First-principles data

orthorhombic NiGe (Pnma) by PBE -> ΔEf -0.3 eV per atom
Ni4B3 (Pnma), -0.8% biaxial strain in the (010) plane by PET-OMAD-S (machine-learned potential) -> energy difference ΔE with respect to the unstrained lattice 0.908 meV/atom, average in-plane normal stress (+ tensile, − compressive) -2.394 GPa
ReMoW2S8 (P3m1) by GFN1-xTB (tight binding) (remark: doubtful: it relaxed to a cell whose proportions differ from the given one's by over 8%) -> lowest ω_opt(Γ) (< 0 if imaginary) 12.85 cm^-1
Zn3Cd2S4Se (R3m), at 0.5 gigapascals by WC -> calculated energy gap 1.4 eV